DFT results

reaction Ru(tmm)(CO)3* → Ru(CO)3* + tmm* on Ru(0001) precovered with 10.1 H per nm², 1.59 nm² cell, tmm: trimethylenemethane | optB88-vdW//rev-vdW-DF2 (remark: the same calculation in rev-vdW-DF2 missed its lab check on clean surfaces' barriers; the search may have missed a lower arrangement of the layer; DFT didn't follow the whole path) | transition-state energy referenced to the vapour-phase reactant: -2.04 eV
the reaction Mo((CH3)3CN)2(N(CH3)2)2* → Mo((CH3)3CN)(N(CH3)2)2* + (CH3)3CN* on Mo(110) precovered with 9.1 H per nm², 1.75 nm² cell | RPBE//rev-vdW-DF2 | transition-state energy referenced to the vapour-phase reactant: 0.65 eV | ΔE_a,app (covered − clean), with gas-phase reference states: 0.87 eV
reaction Ir(EtCp)(cod)* → Ir(cyclo[C(CHCH3)CHCHCHCH])(cod)* + H* on Ir(111) precovered with 5.6 NH per nm², 1.61 nm² cell, cod: 1,5-cyclooctadiene | RPBE//rev-vdW-DF2 (remark: the layer has a lower arrangement that the search missed; the layer rearranges into a lower form than its reference; the search may have missed a lower arrangement of the layer) | transition-state energy referenced to the vapour-phase reactant: 2.03 eV